Q: What does PW91 give for a freestanding sheet of LaOBiS2 (biaxial in-plane strain ε = +1%)?
A: The computed smallest direct gap is 0.941 eV.

Q: What does PET-OMAD-S (machine-learned potential) give for the palladium gold antimonide PdAuSb8 (space group C222)?
A: The lowest optical phonon at the zone centre (negative if imaginary) is -27.05 cm⁻¹.